{"formula": "the reaction C2H2* → 2 CH* on Ir(211)", "xc": "optB88-vdW//rev-vdW-DF2", "remark": "not checked against measurements", "ΔE_r (each adsorbed species calculated separately) [eV]": -0.19}
{"formula": "AlHCl* ⟶ AlH* + Cl* at the Al-terminated (110) facet of γ-phase TiAl", "xc": "harmonic transition-state theory on rev-vdW-DF2", "remark": "this method missed its lab check on barriers", "log10 of the rate constant of the forward reaction in s⁻¹ at 200 °C": 10.3, "log10 of the rate constant of the forward reaction in s⁻¹ at 300 °C": 10.7, "log10 of the rate constant of the forward reaction in s⁻¹ at 400 °C": 11.1, "log10 k_b (s⁻¹ per site, unit coverages) at 300 °C": 11.7}